At the DFT-r2SCAN level, BT2 in C2/m, monoclinic (+1.12% shear deformation between [100] and [010]) shows a strain energy Es of 0.379 meV/atom and a stress in shear of 0.992 GPa. According to DFT-r2SCAN, MgLi2GeS4 in I-42m has a mean atomic volume of 21 Å^3/atom.